compound	symmetry	theory	total magnetic moment per atom [μ_B/atom]
cubic ScP	F-43m	r²SCAN	0.00
tetragonal BaSc₂O₂	I4/mmm	r2SCAN+rVV10	0.00